Simulation summary

At the r2SCAN level, BeMg4S3Te2 (R3m) shows a CBM effective mass of 0.27 m₀.
According to MVS, Zr3Se2SH3Cl3 (Cm) (remark: doubtful) has a CBM effective mass of 1.00 m₀.
At the PBEsol level, BeCdGeS4 (I-4) shows a CBM effective mass of 0.24 m₀.
At the HSE12s+SOC level, Au2ZnIn2Se4S (Cm) shows a CBM effective mass of 0.07 m₀.
At the r2SCAN level, CdMn2ZrO6 (R3) shows a CBM effective mass of 1.67 m₀.
At the r2SCAN level, Be4IrIn (F-43m) (remark: doubtful: the gap is so narrow that the bands may be inverted) shows a CBM effective mass of 2.46 m₀.
According to PBEsol, Ga4AlAs5 (I-4m2) has a CBM effective mass of 0.04 m₀.
According to SCAN, Mg4SnSiO8 (F-43m) has a CBM effective mass of 0.36 m₀.